Computed values

## the aqueous cleavage of the P-O bond of PO(OH)2-OSi(OH)3 (a cluster model of phosphosilicate glass) by acid hydrolysis with H3O⁺, 3 further explicit waters, etchant at 1 mol/L, associative path
PBE0-D3(BJ)/SMD//B3LYP-D4 results
remark: this method missed its lab check; in ωB97M-V/SMD it lies below a neighboring minimum, so is no barrier from that side; probably too high, as the hydronium must stay beside the bond
activation free energy ΔG‡ from the isolated reactants to TS1 at 25 °C (H transfer with formation of the P-O bond): 102.6 kJ/mol